Eu2GdOsO6 (R-3) / r2SCAN / net magnetic moment μ 1.80 μ_B/atom
Ti₆Os₇Al₁₆ (No. 225) / r2SCAN / net magnetic moment μ 0.00 μ_B/atom
LiCaPuO₅ (No. 15) / r2SCAN+U / net magnetic moment μ 0.00 μ_B/atom
Co₂Pd₂Pt (No. 71) / r2SCAN / net magnetic moment μ 1.04 μ_B/atom
BaLa5Cr5TiO18 (P3) / r2SCAN+U / net magnetic moment μ 0.00 μ_B/atom
MnTi₂NbO₈ (No. 65) / r2SCAN+U / net magnetic moment μ 0.00 μ_B/atom
Na2ZnF5 (Immm) / r2SCAN / net magnetic moment μ 0.12 μ_B/atom
C₁₃H₈ClCuN₅O (No. 11) / r2SCAN+rVV10 / net magnetic moment μ 0.00 μ_B/atom
BaSr₇Cu₃Co₅O₂₄ (No. 8) / r2SCAN+U / net magnetic moment μ 0.38 μ_B/atom
Sc₄NbGa₃ (No. 140) / r2SCAN / net magnetic moment μ 0.00 μ_B/atom
Na₂PuCuSb₂ (No. 26) / r2SCAN+rVV10 / net magnetic moment μ 0.00 μ_B/atom
RbFe(CO₃)₂ (No. 148) / r2SCAN+U / net magnetic moment μ 0.00 μ_B/atom
Tl2MnBr5 (Cm) / r2SCAN+U+rVV10 / net magnetic moment μ 0.50 μ_B/atom
Mn₂PS₆ (No. 162) / r2SCAN+rVV10 / net magnetic moment μ 0.00 μ_B/atom
C₁₀H₁₆CoN₂O₄S₄ (No. 14) / r2SCAN+rVV10 / net magnetic moment μ 0.08 μ_B/atom
Ta₅Mn₂₄ (No. 217) / r2SCAN / net magnetic moment μ 0.00 μ_B/atom